Simulation summary

freestanding ZrO2 membrane with (100) faces and 6 cation layers, derived from the polar oIII polymorph (Pca2_1), polar axis c, 1×2 cell, bare, doped with 1 Ta for Zr and 1 N for O per 51 Å² cell, dopants in the outermost cation layer
functional: r2SCAN+rVV10
remark: not checked against measurements
mean effective coordination number of Ta: 5.0
mean bond length of Ta: 1.976 Å
mean Bader charge of Ta: 2.80 e
mean number of cations bound to N: 4
mean bond length of N: 2.180 Å
mean Bader charge of N: -1.64 e

m-phase ZrO2(010) film between TiN(001) contacts with 5.5 added oxygen atoms per square nanometer, Ti atom (bonded to 5 N at 1.96 to 2.16 Å and 1 O at 2.16 Å; bonded to the added O; 2.2 Å into the electrode from the electrode's other outer plane) at O on N's site (4.3 Å into the electrode from the electrode's outer plane) in a stack
functional: PBEsol ΔSCF on r2SCAN geometries
remark: atoms' shifts narrowly missed their lab check; one small model of the interface
core-level Ti 2p binding-energy shift (relative to the same atom without the defect): 0.09 eV
initial-state part of the Ti 2p shift (relative to the same atom without the defect): 0.19 eV
final-state (screening) part of the Ti 2p shift (relative to the same atom without the defect): -0.10 eV